{"formula": "bare diamond(100), with symmetric dimers (2×1)", "case": "Al atom (in CH2AlCl; bonded to C and Cl, and to C of the surface) of reacted AlMe2Cl (split into CH2AlCl (on C), CH3 (on C) and H (on C)), coverage 0.99 per nm²", "xc": "r2SCAN ΔSCF on r2SCAN+rVV10 geometries", "remark": "not checked against measurements; other products may be lower", "Al 2p3/2 core-level shift with respect to Al bound to 2 C and Cl in gaseous dimethylaluminum chloride [eV]": -0.63, "initial-state contribution to the Al 2p3/2 core-level shift relative to Al bonded to 2 C and Cl in gaseous AlMe2Cl [eV]": 1.20, "ΔE_FS for Al 2p3/2 relative to Al bonded to 2 C and Cl in gaseous AlMe2Cl [eV]": -1.83}
{"formula": "amorphous Ga2O3", "case": "Ga atom (with a share of the trapped electrons; neighbours O at 1.93, 1.99, 2.00 and 2.01 Å; nearest metal Ga at 2.54 Å; 2.54 Å from the defect) at interstitial H (charge -1; as a hydroxyl; nearest metals Ga at 2.4 Å, Ga at 2.5 Å, Ga at 2.7 Å, Ga at 2.7 Å and Ga at 2.8 Å)", "xc": "HSE06 on r2SCAN geometries", "remark": "such values missed their lab check; a learned potential made the glass; metals trap two of the electrons", "NQCC C_Q for Ga-71 [MHz]": 22.4, "η_Q": 0.72}
{"formula": "zinc oxide", "sg": "P63mc, no. 186", "case": "single Zn vacancy at a mixed ⟨c+a⟩ TD, Burgers vector b = 1/3⟨11-23⟩, ξ ∥ [0001], glide plane (1-100), most stable core structure found, defect spacing of 10.4 Å along the dislocation line", "xc": "r2SCAN", "remark": "not checked against measurements", "charge transition level ε(0/-1) at the dislocation core, relative to the bulk VBM [eV]": 0.54, "charge transition level ε(-1/-2) at the dislocation core, relative to the bulk VBM [eV]": 0.80, "bulk defect level (0/-1) above E_v [eV]": 0.21, "bulk defect level (-1/-2) above E_v [eV]": 0.54}
{"formula": "beta-silicon nitride", "case": "Re-for-Si substitution (Re_Si), charge +1, spin 1, about Cs symmetry, nucleus: Si with 4 N at 1.73 to 1.76 Å, 3.25 Å from the atom with the most spin, mean of 2 alike", "xc": "DD-PBE0 on HSE06 geometries", "remark": "the isotropic part lacks core polarization", "²⁹Si isotropic hyperfine coupling constant [MHz]": -14.9, "b(²⁹Si) (A∥ = a + 2b) [MHz]": -1.37}
{"formula": "rock salt magnesium oxide", "case": "Sn-for-Mg substitution (Sn_Mg), charge +1, spin 1/2, about Oh symmetry, nucleus: O with 5 Mg at 2.07 to 2.16 Å and 1 Sn at 2.18 Å, 2.18 Å from the atom with the most spin, mean of 6 alike", "xc": "HSE06", "remark": "this charge is never the stable one", "l = 1 component of the spin population in the atom's PAW sphere [electrons]": 0.067}
{"formula": "amorphous multicomponent oxide with In, Ga and Zn cations in a mole ratio of 1:1:4", "case": "Zn atom (neighbours O at 1.90, 1.94 and 1.99 Å; H at 1.75 Å; nearest metal Zn at 2.83 Å; 1.75 Å from the defect) at an O vacancy holding one H (charge 0; as H on metal; the missing O was bonded to 1 In and 2 Zn; nearest metals Zn at 1.8 Å, Zn at 1.9 Å, In at 2.5 Å, Zn at 2.8 Å and In at 3.0 Å)", "xc": "LAK on r2SCAN geometries", "remark": "a learned potential made the glass; this form is never the stable one in HSE06", "s-channel spin population in the atom's projector augmented-wave sphere [electrons]": 0.002, "p contribution to the atom's net spin in its projector augmented-wave (PAW) sphere [electrons]": 0.004, "on-site d spin population (PAW sphere) [electrons]": 0.006}
{"formula": "Mg on Ta's site in amorphous Ir45Ta55", "case": "mean over sites", "xc": "PBEsol on r2SCAN geometries", "remark": "not checked against measurements; a learned potential made the glass; only 2 sites gave a value", "ΔE_sub, reference: bulk Mg, bulk Ta [eV]": 0.93}
{"formula": "amorphous Al2O3 on an amorphous InGa3Zn2O8 substrate", "case": "O atom (bonded to 2 Ga at 1.85 to 1.89 Å and 1 Zn at 2.05 Å; 4.7 Å from the defect's centre; 1.0 Å into the amorphous InGa3Zn2O8 from the interface) at N on O's site with added H (charge 0; 1.0 Å into the amorphous InGa3Zn2O8 from the interface) in a stack", "xc": "HSE06 ΔSCF", "remark": "atoms' shifts narrowly missed their lab check; one small model of the interface", "O 1s binding energy shift with respect to the same atom without the defect [eV]": 0.01}